Compound, Space group, Case, Method, Result
delta-GeS2, -, at 600 K, r²SCAN+rVV10, force from third-order IFCs as % of that from second-order IFCs at classical thermal displacements 22; Γ_4ph as a percentage of Γ_total for heat-carrying phonons 17; 100 × κC/(κP + κC) 24
hexagonal VWSe2S2, #187, at 600 K, r²SCAN+rVV10, "median velocity of phonons carrying heat along the best-conducting direction 2.4 km/s; median τph (heat carriers, highest-κ direction) 23 ps"